DFT results

FeNb2S6 (space group Cm, monoclinic), uniaxially strained by +0.8% along [010]
functional: HSE06+D3
calculated band gap: 1.87 eV

Zr2N2BrI (space group Pmm2, orthorhombic)
functional: r2SCAN+D3(BJ)
bulk modulus: 42 GPa